Calculated properties

ZrC [Fm-3m], dissolved Ni, rich limits set by the pure elements or spontaneous vacancies, ignoring other compounds by PBEsol on r²SCAN geometries (remark: not checked against measurements) => equilibrium activation energy of diffusion as an interstitial, from its most stable site (Zr-rich) 3.41 eV, equilibrium activation energy of diffusion as an interstitial, from its most stable site (C-rich) 2.44 eV
niobium disilicide (NbSi2) [P6222], solute Ti atoms, chemical potentials bounded by the elemental phases or spontaneous vacancy formation, competing compounds not considered by PBEsol on r²SCAN geometries (remark: not checked against measurements) => equilibrium activation energy of diffusion as an interstitial, from its most stable site (Nb-rich) 4.46 eV, equilibrium activation energy of diffusion as an interstitial, from its most stable site (Si-rich) 6.43 eV
hafnium monocarbide (HfC) [Fm-3m], solute Cr atoms, chemical potentials bounded by the elemental phases or spontaneous vacancy formation, competing compounds not considered by r2SCAN meta-GGA (remark: not checked against measurements) => equilibrium activation energy of diffusion as an interstitial, from its most stable site (Hf-rich) 5.99 eV, equilibrium activation energy of diffusion as an interstitial, from its most stable site (C-rich) 7.43 eV
iridium monosilicide (IrSi) [Pnma], solute Cd atoms, chemical potentials bounded by the elemental phases or spontaneous vacancy formation, competing compounds not considered by PBEsol on r²SCAN geometries (remark: not checked against measurements) => equilibrium activation energy of diffusion as an interstitial, from its most stable site (Ir-rich) 3.74 eV, equilibrium activation energy of diffusion as an interstitial, from its most stable site (Si-rich) 4.78 eV
diniobium nitride (Nb2N) [P-31m], solute Os atoms, chemical potentials bounded by the elemental phases or spontaneous vacancy formation, competing compounds not considered by RPBE on r²SCAN geometries (remark: not checked against measurements) => equilibrium activation energy of diffusion as an interstitial, from its most stable site (Nb-rich) 4.65 eV, equilibrium activation energy of diffusion as an interstitial, from its most stable site (N-rich) 5.87 eV
niobium metal (Nb) [Im-3m], solute Mn atoms by r2SCAN meta-GGA (remark: this method missed its lab check; this route is in doubt) => equilibrium activation energy of diffusion as an interstitial, from its most stable site 2.72 eV
Ta4N5 [I4/m], dissolved Ru, rich limits set by the pure elements or spontaneous vacancies, ignoring other compounds by RPBE on r²SCAN geometries (remark: not checked against measurements; this route is in doubt) => equilibrium activation energy of diffusion as an interstitial, from its most stable site (Ta-rich) 5.50 eV, equilibrium activation energy of diffusion as an interstitial, from its most stable site (N-rich) 5.42 eV
V2N [P-31m], dissolved Pd, rich limits set by the pure elements or spontaneous vacancies, ignoring other compounds by PBEsol on r²SCAN geometries (remark: not checked against measurements) => equilibrium activation energy of diffusion as an interstitial, from its most stable site (V-rich) 3.97 eV, equilibrium activation energy of diffusion as an interstitial, from its most stable site (N-rich) 5.66 eV